Computed values

OFR2 run on Au-Ag-Pd-In compound AuAgPd2In [R3m] finished: heat of formation = -0.1 eV per atom